Computed values

We ran MN12-SX on Bi replacing Sb (next to 3 S and 3 Te) in Sb2S2Te in R3m, No. 160 (1 in 14) (remark: doubtful: the cells may differ in a second way, such as a distortion that only some of them made, so their differences needn't come from the stated change) and found that its computed maximum bandgap in the neighbourhood of the Fermi energy is 1.242 eV and its computed gap between the highest occupied and lowest unoccupied levels is 1.242 eV. When the barium chromium niobium oxide Ba2CrNbO6 in Fm-3m, No. 225 is calculated with HSE06 (remark: not the ground state), the computed maximum bandgap in the neighbourhood of the Fermi energy is 3.417 eV, the computed gap between the highest occupied and lowest unoccupied levels is 3.417 eV and the largest on-site spin moment is 2.601 Bohr magnetons.